TaMo2Se4S2 (space group Cm) by MACE-MPA-0 (machine-learned potential) (remark: doubtful: it includes the strain energy of another functional's geometry) -> alloy formation enthalpy from the Cm parent compounds TaMo₂Se₆ and TaMo₂S₆ -8.893 meV/atom